Calculated properties

Calculations on HfTiRuPtSb2 [Cc] with SevenNet-l3i5 (machine-learned potential) yield a S-wave velocity of the polycrystalline material of 2.028 km/s and a θD from the mean sound velocity of 248.2 K.
With GGA-PBEsol, we obtain for Cs2PdH3Cl [Amm2] a S-wave velocity of the polycrystalline material of 1.325 km/s and a θD from the mean sound velocity of 150.6 K.
With GGA-PBEsol, we obtain for RbAuSeTe2 [C2/c] a S-wave velocity of the polycrystalline material of 0.970 km/s and a θD from the mean sound velocity of 101.0 K.
Calculations on VNi8 intermetallic [I4/mmm] with GGA-PBEsol yield a S-wave velocity of the polycrystalline material of 3.380 km/s and a θD from the mean sound velocity of 513.6 K.
Calculations on ordered ZnGe0.5Si0.5SbAs [C2] with MACE-MPA-0 (machine-learned potential) yield a S-wave velocity of the polycrystalline material of 2.087 km/s and a θD from the mean sound velocity of 235.7 K.
Calculations on K2TeBr4I2 [C2/m] with GGA-PBEsol yield a S-wave velocity of the polycrystalline material of 0.910 km/s and a θD from the mean sound velocity of 92.34 K.
With PET-MAD-S 1.6 (machine-learned potential), we obtain for Rb2AcYTe2S2 [P2/m] a S-wave velocity of the polycrystalline material of 2.093 km/s and a θD from the mean sound velocity of 209.8 K.
Calculations on ordered In1.5Ga0.5S2Te [Cm] with GGA-PBEsol yield a S-wave velocity of the polycrystalline material of 1.647 km/s and a θD from the mean sound velocity of 175.6 K.
Calculations on MgIn3Sc4Ni2 intermetallic [Amm2] with MACE-MPA-0 (machine-learned potential) yield a S-wave velocity of the polycrystalline material of 2.200 km/s and a θD from the mean sound velocity of 269.1 K.
Calculations on Au2HgCl3I [P1] with GGA-PBEsol (remark: doubtful: it relaxed to a cell whose proportions differ from the given one's by over 8%) yield a S-wave velocity of the polycrystalline material of 0.660 km/s and a θD from the mean sound velocity of 71.01 K.
With PET-OMat-S (machine-learned potential), we obtain for lithium cadmium titanium carbide (Li2CdTi6C3) [Cm] a S-wave velocity of the polycrystalline material of 3.023 km/s and a θD from the mean sound velocity of 407.4 K.
Calculations on IrPtCuAl intermetallic [Pmmm] with HSE yield a S-wave velocity of the polycrystalline material of 2.426 km/s and a θD from the mean sound velocity of 341.2 K.
With GGA-PBEsol, we obtain for osmium arsenide (OsAs4) [C2221] a S-wave velocity of the polycrystalline material of 3.010 km/s and a θD from the mean sound velocity of 373.6 K.
With PET-OMat-S (machine-learned potential), we obtain for Hf2Zr2VMoNi2 [I4mm] a S-wave velocity of the polycrystalline material of 2.024 km/s and a θD from the mean sound velocity of 261.8 K.
Calculations on Hf2Mn3Ir intermetallic [R-3m] with HSE (remark: not the ground state) yield a S-wave velocity of the polycrystalline material of 2.769 km/s and a θD from the mean sound velocity of 355.9 K.
With GGA-PBEsol, we obtain for ordered Pt4CoZn0.5Hg0.5 [I4/mmm] a S-wave velocity of the polycrystalline material of 2.076 km/s and a θD from the mean sound velocity of 284.9 K.
Calculations on ordered Al1.5Ga2.5CO4 [P1] with SevenNet-0+D3(BJ) (machine-learned potential) yield a S-wave velocity of the polycrystalline material of 3.338 km/s and a θD from the mean sound velocity of 470.2 K.
With GGA-PBEsol, we obtain for hcp Fe (remark: doubtful: two programs disagree under PBEsol) a S-wave velocity of the polycrystalline material of 4.705 km/s and a θD from the mean sound velocity of 725.8 K. When Fe (Im-3m) is measured, the transverse speed of sound is 3240 m/s (293 K). When Fe (phase not stated) is measured, the Debye temperature is 453 K (calorimetric, average over temperature range).
With GGA-PBEsol, we obtain for rubidium silver thorium oxide (Rb2Ag2ThO4) [C2/m] a S-wave velocity of the polycrystalline material of 1.703 km/s and a θD from the mean sound velocity of 213.0 K.
With MACE-MPA-0 (machine-learned potential), we obtain for La2LuY3Bi6 intermetallic [C2/m] a S-wave velocity of the polycrystalline material of 1.889 km/s and a θD from the mean sound velocity of 194.3 K.
Calculations on ordered Pb2SnSe0.5S0.5Te2 [Cm] with GGA-PBEsol yield a S-wave velocity of the polycrystalline material of 1.922 km/s and a θD from the mean sound velocity of 203.8 K.
With Stillinger-Weber (force field), we obtain for ordered Cd0.25Hg0.5Zn0.25S0.75Se0.25 [Pm] a S-wave velocity of the polycrystalline material of 2.110 km/s and a θD from the mean sound velocity of 242.4 K.
Calculations on MgGeAsP [I212121] with PBEsol+D3(BJ) yield a S-wave velocity of the polycrystalline material of 2.672 km/s and a θD from the mean sound velocity of 315.0 K.
With HSE, we obtain for Sc3CoIn2 intermetallic [P4/mmm] a S-wave velocity of the polycrystalline material of 2.963 km/s and a θD from the mean sound velocity of 357.6 K.